First-principles data

r²SCAN+rVV10 + harmonic transition-state theory on rescaled r²SCAN geometries and vibrations predicts that I migration by the interstitial mechanism in IrAl (Pm-3m) (under 1 bar each of HI and H2, as if the solution stayed dilute and no compound formed) (remark: not checked against measurements; the real crystal is probably full of vacancies, unlike this ideal one; the small cell strains the interstitial, raising its energy; the small cell strains the saddle, raising its energy) has a log10 of the permeability in atoms/(m s) (100 °C) of -194.1, a log10 of the permeability in atoms/(m s) (400 °C) of -100.1 and a log10 of the permeability in atoms/(m s) (800 °C) of -56.4.
PBEsol + harmonic transition-state theory on rescaled r²SCAN geometries and vibrations gives P_i diffusion in hafnium nitride (HfN) (Fm-3m) (ground state P on a N site with the N atom pushed out, 1 bar P2, dilute limit, no compound formation) (remark: not checked against measurements; the small cell strains the interstitial, raising its energy; the small cell strains the saddle, raising its energy) a log10 of the permeability in atoms/(m s) (100 °C) of -93.4, a log10 of the permeability in atoms/(m s) (400 °C) of -43.8 and a log10 of the permeability in atoms/(m s) (800 °C) of -20.7.
PBEsol + harmonic transition-state theory on rescaled r²SCAN geometries and vibrations gives B_i diffusion in V (Im-3m) (in 1 bar B2H6 + 1 bar H2, dilute limit assumed, compound phases excluded) (remark: the same calculation in r2SCAN missed its lab check on diffusivities; run without spin, though r2SCAN would give the crystal moments; beyond the dilute limit, so only a formal value) a log10 of the permeability in atoms/(m s) (100 °C) of 20.2, a log10 of the permeability in atoms/(m s) (400 °C) of 23.9 and a log10 of the permeability in atoms/(m s) (800 °C) of 25.7.
r²SCAN+rVV10 + harmonic transition-state theory on rescaled r²SCAN geometries and vibrations predicts that S migration by the interstitial mechanism in Ti2N (P42/mnm) (at rest S takes a site of N and pushes that atom out, in the fastest direction, along [001], under 1 bar each of H2S and H2, as if the solution stayed dilute and no compound formed) (remark: not checked against measurements; the lowest interstitial has a host atom off its site, which may take a high barrier to reach; in the undisturbed crystal it would dissolve less, bind to vacancies more strongly and perhaps move faster; one saddle of the network is mostly a move of host atoms, with an assumed prefactor; reaching this path from the most stable site may cost more; beyond the dilute limit, so only a formal value) has a log10 of the permeability in atoms/(m s) (100 °C) of 12.6, a log10 of the permeability in atoms/(m s) (400 °C) of 15.5 and a log10 of the permeability in atoms/(m s) (800 °C) of 17.0.
r²SCAN + harmonic transition-state theory gives N migration by the interstitial mechanism in WSi2 (I4/mmm) (in the fastest direction, within the (001) plane, under 1 bar each of NH3 and H2, as if the solution stayed dilute and no compound formed) (remark: not checked against measurements) a log10 of the permeability in atoms/(m s) (100 °C) of -41.4, a log10 of the permeability in atoms/(m s) (400 °C) of -12.5 and a log10 of the permeability in atoms/(m s) (800 °C) of 1.1.
r²SCAN + harmonic transition-state theory predicts that O migration by the interstitial mechanism in Ta4N5 (I4/m) (in the fastest direction, along [001], under 1 bar of O2, as if the solution stayed dilute and no compound formed) (remark: not checked against measurements) has a log10 of the permeability in atoms/(m s) (100 °C) of -17.7, a log10 of the permeability in atoms/(m s) (400 °C) of -2.0 and a log10 of the permeability in atoms/(m s) (800 °C) of 5.4.
PBEsol + harmonic transition-state theory on rescaled r²SCAN geometries and vibrations predicts that Ar_i diffusion in titanium silicide (TiSi2) (Fddd) (at rest Ar takes a site of Si and pushes that atom out, with a the shortest axis and c the longest, in the fastest direction, along [001], under 1 bar of Ar, as if the solution stayed dilute and no compound formed) (remark: not checked against measurements; the small cell strains the interstitial, raising its energy; the small cell strains the saddle, raising its energy; one saddle of the network is mostly a move of host atoms, with an assumed prefactor; an unconverged hop may be higher; a lower path may have been missed) has a log10 of the permeability in atoms/(m s) (100 °C) of -112.6, a log10 of the permeability in atoms/(m s) (400 °C) of -55.9 and a log10 of the permeability in atoms/(m s) (800 °C) of -29.6.
PBEsol + harmonic transition-state theory on rescaled r²SCAN geometries and vibrations predicts that Br_i diffusion in rhodium silicide (RhSi) (Pnma) (kick-out configuration with Br in place of Si at the energy minimum, transport along the fastest axis [010], 1 bar Br2 atmosphere, hypothetical dilute solution with no compound forming) (remark: not checked against measurements; the lowest interstitial has a host atom off its site, which may take a high barrier to reach; the small cell strains the interstitial, raising its energy; the small cell strains the saddle, raising its energy; a lower path may have been missed) has a log10 of the permeability in atoms/(m s) (100 °C) of -84.5, a log10 of the permeability in atoms/(m s) (400 °C) of -39.1 and a log10 of the permeability in atoms/(m s) (800 °C) of -18.0.